Computed values

- La2 Pd9 Y1 [P4/mmm]: r2SCAN meta-GGA absorption cross section per unit volume of a small sphere in water from 400 to 700 nm 8.7 μm²/μm³, absorption cross section per unit volume of a small sphere in water from 700 to 1350 nm 6.5 μm²/μm³
- Nb1 P2 S6 [P1]: r²SCAN+rVV10 elastic constant C24 0.3 GPa, elastic constant C25 -2.3 GPa, elastic constant C26 -0.6 GPa, elastic constant C34 0.3 GPa, elastic constant C35 0.2 GPa, elastic constant C36 -0.3 GPa